DFT results

tetragonal Ni2B(110) deposited on yellow TlI(010) was studied in r2SCAN+rVV10, where its d_min (film–substrate) equals 2.52 Å and its interfacial dipole shift equals 1.13 eV. the cubic Li2S(111)/trigonal SrSb2O6(11-20) heterojunction was studied in r2SCAN+rVV10 with HSE06 band edges, where its valence-band offset (Li2S minus SrSb2O6) equals 2.26 eV and its conduction-band offset (Li2S minus SrSb2O6) equals 1.73 eV. hexagonal Nb3Te4(10-10) deposited on tetragonal AgInS2(101) was studied in r2SCAN+rVV10 (remark: this method failed a lab check: work of separation), where its ideal work of separation (W_sep) equals 1.06 J/m^2. Within r2SCAN+rVV10, I4/mcm Ta2Ni(110) on F-43m CdSe(110) is found to have a d_min (film–substrate) of 2.55 Å and an interfacial dipole shift of -0.60 eV. Within r2SCAN+rVV10, TiAl(101) deposited on N-terminated Ti3AlN(001) (antiperovskite structure) is found to have a separation work of 3.04 J/m^2, an adhesion energy Wad (capped at twice the metal's surface energy) of 3.04 J/m^2, a wetting angle of 61 ° and an equilibrium interfacial distance d0 of 2.04 Å. crystalline Ir3V on amorphous Al2O3 with 7 O/nm² between them was studied in DFT-r2SCAN (remark: a learned potential made the glass; this method failed its lab check), where its eWF equals 6.022 eV. P63/mmc Co(0001) on I41/amd Mo2N(001) was studied in r2SCAN+rVV10, where its ideal work of separation (W_sep) equals 3.60 J/m^2, its d_min (film–substrate) equals 2.18 Å and its work function difference (Co minus Mo2N) equals 1.23 eV. hexagonal Nb2GaC(0001) deposited on hexagonal Nb4AlC3(0001) was studied in r2SCAN+rVV10, where its ideal work of separation (W_sep) equals 5.55 J/m^2, its d_min (film–substrate) equals 3.08 Å and its work function difference (Nb2GaC minus Nb4AlC3) equals 0.16 eV.